DFT results

Within PBEsol, Pca2₁ HfO2 ((011) film at -2% biaxial strain, single domain, axis 1 the long one and 3 along the polarization as counted from fluorite) (remark: not checked against measurements) is found to have a second-order elastic constant C11 of 450 GPa, a second-order elastic constant C22 of 431 GPa, a second-order elastic constant C33 of 405 GPa, a second-order elastic constant C23 of 148 GPa, a second-order elastic constant C13 of 145 GPa and a second-order elastic constant C12 of 186 GPa.
orthorhombic Pca2_1 HfO2 with Al and Sc on 6.25% and 6.25% of the cation sites and compensating V_O on 3.12% of the O sites (stress-free, one quasi-random Hf28Al2Sc2O62 cell, single domain, axis 1 the long one and 3 along the polarization as counted from fluorite) was studied in r²SCAN (remark: not checked against measurements), where its second-order elastic constant C11 equals 304 GPa, its second-order elastic constant C22 equals 376 GPa, its second-order elastic constant C33 equals 395 GPa, its second-order elastic constant C23 equals 132 GPa, its second-order elastic constant C13 equals 80 GPa and its second-order elastic constant C12 equals 114 GPa.
polar orthorhombic (Pca21) Hf0.5Zr0.5O2 with Yb on 6.25% of the cation sites and compensating vacancies on 1.56% of the O sites (stress-free, one quasi-random Hf15Zr15Yb2O63 cell, single domain, axis 1 the long one and 3 along the polarization as counted from fluorite) was studied in LDA (remark: not checked against measurements), where its second-order elastic constant C11 equals 398 GPa, its second-order elastic constant C22 equals 393 GPa, its second-order elastic constant C33 equals 383 GPa, its second-order elastic constant C23 equals 136 GPa, its second-order elastic constant C13 equals 134 GPa and its second-order elastic constant C12 equals 167 GPa.
Within r²SCAN, polar orthorhombic (Pca21) Hf0.5Zr0.5O2 with Mg on 3.12% of the cation sites and compensating vacancies on 1.56% of the O sites ((001) film at +2% biaxial strain, one quasi-random Zr16Hf15MgO63 cell, single domain, axis 1 the long one and 3 along the polarization as counted from fluorite) (remark: not checked against measurements) is found to have a second-order elastic constant C11 of 211 GPa, a second-order elastic constant C22 of 356 GPa, a second-order elastic constant C33 of 355 GPa, a second-order elastic constant C23 of 105 GPa, a second-order elastic constant C13 of 58 GPa and a second-order elastic constant C12 of 58 GPa.
Within r²SCAN+rVV10, polar orthorhombic (Pca21) HfO2 with Be on 3.12% of the cation sites and compensating vacancies on 1.56% of the O sites ((001) film at 0% biaxial strain, one quasi-random Hf31BeO63 cell, single domain, axis 1 the long one and 3 along the polarization as counted from fluorite) (remark: not checked against measurements) is found to have a second-order elastic constant C11 of 378 GPa, a second-order elastic constant C22 of 391 GPa, a second-order elastic constant C33 of 378 GPa, a second-order elastic constant C23 of 124 GPa, a second-order elastic constant C13 of 113 GPa and a second-order elastic constant C12 of 148 GPa.
Within LDA, polar orthorhombic HfO2 with Si substituting for 6.25% of the cations ((111) film at 0% biaxial strain, one quasi-random Hf30Si2O64 cell, single domain, axis 1 the long one and 3 along the polarization as counted from fluorite) (remark: not checked against measurements) is found to have a second-order elastic constant C11 of 348 GPa, a second-order elastic constant C22 of 392 GPa, a second-order elastic constant C33 of 394 GPa, a second-order elastic constant C23 of 144 GPa, a second-order elastic constant C13 of 113 GPa and a second-order elastic constant C12 of 142 GPa.
Within LDA, wurtzite AlN with Mg on 16.7% of the cation sites and Zr on 16.7% of the cation sites (stress-free, one quasi-random Al32Mg8Zr8N48 cell, single domain) (remark: not checked against measurements) is found to have a second-order elastic constant C11 of 300 GPa, a second-order elastic constant C12 of 145 GPa, a second-order elastic constant C13 of 127 GPa, a second-order elastic constant C33 of 216 GPa and a second-order elastic constant C44 of 94 GPa.
polar orthorhombic (Pca21) HfO2 with Y on 12.5% of the cation sites and compensating vacancies on 3.12% of the O sites ((111) film at +2% biaxial strain, one quasi-random Hf28Y4O62 cell, single domain, axis 1 the long one and 3 along the polarization as counted from fluorite) was studied in r²SCAN+rVV10 (remark: not checked against measurements), where its second-order elastic constant C11 equals 274 GPa, its second-order elastic constant C22 equals 371 GPa, its second-order elastic constant C33 equals 377 GPa, its second-order elastic constant C23 equals 119 GPa, its second-order elastic constant C13 equals 81 GPa and its second-order elastic constant C12 equals 112 GPa.
wurtzite GaN with B on 16.7% of the cation sites ((0001) film at -3% biaxial strain, one quasi-random Ga40B8N48 cell, single domain) was studied in PBEsol (remark: not checked against measurements), where its second-order elastic constant C11 equals 447 GPa, its second-order elastic constant C12 equals 185 GPa, its second-order elastic constant C13 equals 110 GPa, its second-order elastic constant C33 equals 444 GPa and its second-order elastic constant C44 equals 98 GPa.
Within r²SCAN, wurtzite-type AlN with indium substituted on 4.17% of the cation sites (stress-free, one quasi-random Al46In2N48 cell, single domain) (remark: not checked against measurements) is found to have a second-order elastic constant C11 of 395 GPa, a second-order elastic constant C12 of 136 GPa, a second-order elastic constant C13 of 105 GPa, a second-order elastic constant C33 of 378 GPa and a second-order elastic constant C44 of 118 GPa.
wurtzite AlN with Sc on 33.3% of the cation sites ((0001) film at +2% biaxial strain, one quasi-random Al32Sc16N48 cell, single domain) was studied in r²SCAN+rVV10 (remark: not checked against measurements), where its second-order elastic constant C11 equals 297 GPa, its second-order elastic constant C12 equals 140 GPa, its second-order elastic constant C13 equals 131 GPa, its second-order elastic constant C33 equals 162 GPa and its second-order elastic constant C44 equals 119 GPa.
wurtzite-type AlN with zinc substituted on 8.33% and titanium on 8.33% of the cation sites ((0001) film at 0% biaxial strain, one quasi-random Al40Zn4Ti4N48 cell, single domain) was studied in PBEsol (remark: not checked against measurements), where its second-order elastic constant C11 equals 347 GPa, its second-order elastic constant C12 equals 140 GPa, its second-order elastic constant C13 equals 116 GPa, its second-order elastic constant C33 equals 304 GPa and its second-order elastic constant C44 equals 100 GPa.
Within LDA, wurtzite-type GaN with magnesium substituted on 4.17% and hafnium on 4.17% of the cation sites (stress-free, one quasi-random Ga44Mg2Hf2N48 cell, single domain) (remark: not checked against measurements) is found to have a second-order elastic constant C11 of 344 GPa, a second-order elastic constant C12 of 138 GPa, a second-order elastic constant C13 of 107 GPa, a second-order elastic constant C33 of 368 GPa and a second-order elastic constant C44 of 90 GPa.
Within r²SCAN, polar orthorhombic (Pca21) ZrO2 with Er on 6.25% of the cation sites and compensating vacancies on 1.56% of the O sites ((001) film at -2% biaxial strain, one quasi-random Zr30Er2O63 cell, single domain, axis 1 the long one and 3 along the polarization as counted from fluorite) (remark: not checked against measurements) is found to have a second-order elastic constant C11 of 409 GPa, a second-order elastic constant C22 of 383 GPa, a second-order elastic constant C33 of 404 GPa, a second-order elastic constant C23 of 145 GPa, a second-order elastic constant C13 of 132 GPa and a second-order elastic constant C12 of 188 GPa.
polar orthorhombic (Pca21) Hf0.5Zr0.5O2 with Ge on 6.25% of the cation sites and uncompensated vacancies on 3.12% of the O sites (stress-free, one quasi-random Hf15Zr15Ge2O62 cell, single domain, axis 1 the long one and 3 along the polarization as counted from fluorite) was studied in PBEsol (remark: not checked against measurements), where its second-order elastic constant C11 equals 329 GPa, its second-order elastic constant C22 equals 332 GPa, its second-order elastic constant C33 equals 323 GPa, its second-order elastic constant C23 equals 105 GPa, its second-order elastic constant C13 equals 93 GPa and its second-order elastic constant C12 equals 123 GPa.
polar orthorhombic (Pca21) ZrO2 with Gd on 6.25% of the cation sites and compensating vacancies on 1.56% of the O sites ((001) film at 0% biaxial strain, one quasi-random Zr30Gd2O63 cell, single domain, axis 1 the long one and 3 along the polarization as counted from fluorite) was studied in LDA (remark: not checked against measurements), where its second-order elastic constant C11 equals 362 GPa, its second-order elastic constant C22 equals 388 GPa, its second-order elastic constant C33 equals 388 GPa, its second-order elastic constant C23 equals 141 GPa, its second-order elastic constant C13 equals 134 GPa and its second-order elastic constant C12 equals 164 GPa.